DFT results

Task: estimate the DFT-r2SCAN result for Cu and Ti on each other's sites in TiCu4 in Pnma (charge: 0).
Answer: formation energy of a close antisite pair 0.93 eV

Q: What does DFT-r2SCAN give for the (110) surface of CoPt3 in Pm-3m (ending in half a plane of CoPt over 2 Pt)?
A: The surface energy γ is 2.10 J/m².

Task: estimate the r2SCAN+rVV10 with HSE06 band edges result for the point defect I_Se in trigonal AgScP2Se6 in P-31c, #163 (remark: further charges may be stable).
Answer: photoluminescence linewidth at 300 K for recombination of a conduction-band electron with the defect in charge state +1 0.41 eV

Q: What does r2SCAN with HSE06 band edges give for Al on Si's site in 27R-SiC in R3m (site 3a at 0 0 0.44) (remark: further charges may be stable)?
A: The number of unpaired electrons in the 0 charge state is 1 and the number of unpaired electrons in the -1 charge state is 0.00.

Task: estimate the r2SCAN with HSE06 band edges result for Ti on Ta's site in Sr2ScTaO6 in P21/c (remark: further charges may be stable).
Answer: ZPL of the conduction-band-to-defect transition (initial charge state 0) 4.12 eV, lattice reorganization energy λ (e⁻ capture, initial q = 0) 1.04 eV, mean energy of the phonons coupled to electron capture by a center of charge 0 59 meV, Huang–Rhys factor (lower bound) for electron capture in the 0 charge state 17.5, classical CC-diagram barrier to nonradiative electron trapping by a defect of charge 0 2.29 eV and Eem (radiative e⁻ capture, initial charge 0) 3.08 eV

Q: What does DFT-r2SCAN give for the (100) surface of BiFeO4 in I41md (ending in O over BiFeO2)?
A: The outward displacement of the outermost O atoms relative to the slab centre is -0.10 angstrom.

Q: What does r2SCAN+U give for a random solid solution of Sr2V0.375Sn0.625O4 in I4/mmm, #139?
A: The ΔHf is -2.82 eV atom⁻¹.

Task: estimate the DFT-r2SCAN result for a (110)-oriented surface of orthorhombic SrZrO3 (strontium zirconate) in Cmcm, #63 (top layer 2 O, then O).
Answer: mean specific surface energy 1.30 J/m², energy of occupied surface states above the valence band maximum 0.34 eV and tensile surface stress averaged over both faces and all in-plane directions 1.3 N/m

Task: estimate the DFT-r2SCAN result for the (011) surface of ZrWMo in Imma (ending in half a plane of W over Zr).
Answer: work function Φ 3.06 eV

Q: What does DFT-r2SCAN give for a random solid solution of Ir0.75Rh0.25Ge in Pnma, #62?
A: The volume is 15.5 Å^3/atom.

Q: What does DFT-r2SCAN give for L10 MnIr (001) (top layer half a plane of Mn, then Ir)?
A: The surface energy γ is 2.96 J/m².

Q: What does DFT-r2SCAN give for tetragonal Ba2Pd3AgIn4 (001) in P-4m2, #115 (top layer half a plane of Ba, then Pd)?
A: The work function Φ is 2.13 eV.

Q: What does DFT-r2SCAN give for a (01-12)-oriented surface of rhombohedral LiNbF6 (lithium hexafluoroniobate) in R-3, #148 (top layer F, then 2 F)?
A: The surface energy γ is 0.14 J/m².

Q: What does DFT-HSE06 give for Al on Zr's site next to Mg on Hf's site in HfZrO4 in Pc (an ordered alloy) (remark: Al_Zr–Mg_Hf can rearrange into a lower defect)?
A: The net spin moment at charge -3 is 0 μ_B.

Task: estimate the r2SCAN+rVV10 result for GaSe2 in P-1.
Answer: bulk layer spacing d 5.14 angstrom and shortest interlayer contact distance d_min 3.46 angstrom

Q: What does r2SCAN+rVV10 give for orthorhombic MnSbS2Cl in Pnma, #62?
A: The energy above the ground-state hull is 0.0 meV per atom, the cohesive energy Ec is 3.65 eV atom⁻¹, the calculated density is 4.22 g/cc and the ΔHf (incl. SOC) is -0.904 eV atom⁻¹.

Task: estimate the r2SCAN with HSE06 band edges result for interstitial H in HfGeO4 in I41/a (in the growth that favours it most).
Answer: E_form at the VBM (q = +1) -1.65 eV, E_form at the VBM (q = 0) 3.53 eV and E_form at the VBM (q = -1) 7.04 eV

Q: What does DFT-HSE06 give for the O_i–Zr_Hf complex in ferroelectric orthorhombic hafnium oxide?
A: The E_bind (energy cost of separating the pair) for (Zr_Hf–O_i) (q = 0) from Zr_Hf (q = 0) + O_i (q = 0) is 0.03 eV and the E_bind (energy cost of separating the pair) for (Zr_Hf–O_i) (q = -2) from Zr_Hf (q = 0) + O_i (q = -2) is 0.03 eV.

Q: What does DFT-r2SCAN give for the (121) surface of MgAlBO4 in Pnma (ending in O (out of Mg2BO3) over half a plane of O, 3 O, Mg2BO2 (out of Mg2BO3) and Al4B2O2, from the bulk band edges)?
A: The electron affinity (EA) is 1.06 eV.

Q: What does DFT-r2SCAN give for tetragonal Ba2ScO4 (101) in I4/mmm, #139 (top layer ScO, then O and, on the other side, top layer O, then Ba)?
A: The mean specific surface energy is 0.85 J/m² and the tensile surface stress averaged over both faces and all in-plane directions is 0.5 N/m.

Q: What does r2SCAN with HSE06 band edges give for the point defect S_i in orthorhombic CaHfS3 (calcium hafnium sulfide) in Pnma, #62 (growth conditions giving the lowest defect formation energy) (remark: further charges may be stable)?
A: The E_form at the VBM (q = +4) is 0.59 eV, the E_form at the VBM (q = +3) is 0.67 eV, the E_form at the VBM (q = +2) is 0.69 eV, the E_form at the VBM (q = +1) is 1.15 eV, the E_form at the VBM (q = 0) is 1.47 eV and the E_form at the VBM (q = -1) is 4.07 eV.

Q: What does DFT-r2SCAN give for the (100) surface of karrooite (MgTi2O5) in Cmcm (ending in MgTi2O5 over MgTi2O5)?
A: The surface energy γ is 1.03 J/m².

Task: estimate the DFT-r2SCAN result for the (101) surface of AgBSe2 in I-42d (ending in Ag over Se, from the bulk band edges).
Answer: ionisation energy 4.96 eV

Task: estimate the r2SCAN with HSE06 band edges result for the point defect Al_Ti in sphene (calcium titanium silicate) in C2/c, #15.
Answer: (0/−) charge transition level above the VBM 1.22 eV and (0/−) charge transition level below the CBM 3.47 eV